{"formula": "single Co adatom on Cu(100) with 0.25 ML W substituted into the top layer", "xc": "transition-state theory on RPBE with PBEsol's prefactor", "remark": "not checked against measurements; the adatom is metastable, as it's lower once it enters or rearranges the surface; the adatom is partly embedded, or the surface buckles under it; the added element's arrangement is assumed; the prefactor is assumed, and may be tenfold off", "rate per path of exchange with a surface atom (25 °C) [s⁻¹]": 290, "rate per path of exchange with a surface atom (100 °C) [s⁻¹]": 32000, "rate per path of exchange with a surface atom (250 °C) [s⁻¹]": 6.7e+06, "rate per path of exchange with a surface atom (400 °C) [s⁻¹]": 1.3e+08}